r²SCAN gives Cs$_{4}$AsP$_{5}$ (space group Cm) (remark: doubtful: the cell and its end members may not have kept one structure) a ΔE$_{mix}$ vs. Fmmm Cs$_{2}$As$_{3}$ and Fmmm Cs$_{2}$P$_{3}$ of 10.07 meV/atom.